compound  space group  system  method  remark  result
Ir1 Mo1  P4/mmm  (110) facet, 3.9 Å thick film  LDA  doubtful  D(E) averaged from about 0.2 eV below to about 0.2 eV above E<sub>F</sub> 1.038 states/eV per atom
Ag5 Mg4 Zr1  P4/mmm  (110) facet, 9.0 Å thick film  r²SCAN  doubtful  D(E) averaged from about 0.2 eV below to about 0.2 eV above E<sub>F</sub> 0.572 states/eV per atom
S3 Se3 Ta1 W2  Cm  free-standing 2D crystal, N = 2 layers  mBEEF  -  D(E) averaged from about 0.2 eV below to about 0.2 eV above E<sub>F</sub> 0.343 states/eV per atom
In2 Mg1 Sc3  -  slab cut parallel to the (110) plane, around 8 angstroms thick, outermost indium swapped out for aluminum  HSE06  -  D(E) averaged from about 0.2 eV below to about 0.2 eV above E<sub>F</sub> 0.790 states/eV per atom
Zr2AuAg  P4/mmm  (110) surface, 8.6 Å film  HSE06  -  D(E) averaged from about 0.2 eV below to about 0.2 eV above E<sub>F</sub> 0.895 states/eV per atom
FeCr2S4  C2/m  (001) surface, 15.3 Å film  HSE06  -  D(E) averaged from about 0.2 eV below to about 0.2 eV above E<sub>F</sub> 0.123 states/eV per atom; near-E<sub>F</sub> spin polarization 67.15 %; maximum local spin moment 3.337 μ_B
Al1 Ga3 Pt2 Sc2  Cm  (010) facet, 4.2 Å thick film  HSE06  -  D(E) averaged from about 0.2 eV below to about 0.2 eV above E<sub>F</sub> 0.511 states/eV per atom
Co1 Ge2 Zr2  C2/m  (010) facet, 3.9 Å thick film  GGA-PBEsol  -  D(E) averaged from about 0.2 eV below to about 0.2 eV above E<sub>F</sub> 1.077 states/eV per atom